DFT results

[rev-vdW-DF2] atomic P on the Si-terminated TaSi2(10-12) surface, 1.0 P atoms/nm², most stable site: vibrational frequency of P in the fixed host (lowest of three modes) = 199 cm⁻¹, vibrational frequency of P in the fixed host (middle of three modes) = 251 cm⁻¹, vibrational frequency of P in the fixed host (highest of three modes) = 317 cm⁻¹
[rev-vdW-DF2] the transition state for diffusion of P into the Si-terminated NbSi2(10-12) surface, 1.0 P atoms/nm², between its most stable site up to 2.15 Å deep and that 2.15 to 4.3 Å deep (remark: the saddle leads to a state with a displaced host atom): vibrational frequency of P in the fixed host (lower of two modes across the path) = 325 cm⁻¹, vibrational frequency of P in the fixed host (higher of two modes across the path) = 399 cm⁻¹